compound & symmetry & case & functional & remark & E$_{surf}$ [J m-2] \\
\hline
(10-10) trigonal Sr$_3$ZnSb$_2$O$_9$ surface & P-3m1, no. 164 & - & r2SCAN meta-GGA & may be polar & 1.69 \\
Sc3OsCu2 & P-3m1 & (01-11) surface & r2SCAN meta-GGA & - & 1.60 \\
(21-30) hexagonal LiCdSb surface & P6$_3$mc, no. 186 & - & r2SCAN meta-GGA & - & 0.44 \\
(11-20) rhombohedral ZnMnSe$_2$ surface & R3m, no. 160 & - & r2SCAN meta-GGA & - & 0.46 \\
cementite (Fe3C) & Pnma & (001) surface & r2SCAN meta-GGA & - & 2.18 \\
(311) cubic Fe$_2$Cd surface & Fd-3m, no. 227 & - & r2SCAN meta-GGA & - & 1.46 \\
NaLaTa2O7 & I-4m2 & (001) surface & r2SCAN meta-GGA & may be polar & 1.53 \\
(001) orthorhombic Zr$_2$ZnC surface & Cmcm, no. 63 & - & r2SCAN meta-GGA & - & 1.70 \\
(100) tetragonal Cd$_5$OS$_4$ surface & I-4m2, no. 119 & - & r²SCAN+rVV10 & - & 0.61 \\
KAgNi2F6 & P4/mmm & (110) surface & r²SCAN+U & - & 0.73 \\
TaCu3 & Fm-3m & (331) surface & r2SCAN meta-GGA & - & 2.33 \\
(021) orthorhombic Mn$_2$ZnN surface & Cmcm, no. 63 & - & r2SCAN meta-GGA & - & 1.43 \\
(111) tetragonal Cu$_3$AsTe$_4$ surface & I-42m, no. 121 & - & r²SCAN+rVV10 & - & 0.47 \\
palmierite-type Ba3Nb2O8 & R-3m & (01-15) surface & r²SCAN+rVV10 & - & 0.74 \\
ZrInSn & Cmcm & (151) surface & r2SCAN meta-GGA & - & 1.06 \\
(02-21) trigonal Ti$_6$Ga$_2$N surface & P-3m1, no. 164 & - & r2SCAN meta-GGA & - & 2.06 \\
(100) tetragonal NaAu$_4$F$_5$ surface & I4/m, no. 87 & - & r²SCAN+rVV10 & perhaps lowered by a distortion & 0.32 \\
(20-1) monoclinic C$_2$H$_6$TeI$_2$ surface & C2/c, no. 15 & - & r2SCAN meta-GGA & perhaps lowered by a distortion & 0.04 \\
(101) tetragonal Pt$_3$Ge surface & I4/mcm, no. 140 & - & r2SCAN meta-GGA & - & 1.33 \\
(120) triclinic Ni$_9$O$_{10}$ surface & P-1, no. 2 & - & r2SCAN meta-GGA & - & 1.12 \\
(010) monoclinic Rb$_2$CN$_2$ surface & C2/m, no. 12 & - & r2SCAN meta-GGA & - & 0.22 \\
(10-1) monoclinic LiYO$_2$ surface & - & - & r2SCAN meta-GGA & - & 0.82 \\
(101) tetragonal CsHg$_8$ surface & I4/mmm, no. 139 & - & r2SCAN meta-GGA & perhaps lowered by a distortion & 0.14 \\
(110) tetragonal KInSe$_2$ surface & I-42d, no. 122 & - & r2SCAN meta-GGA & - & 0.35 \\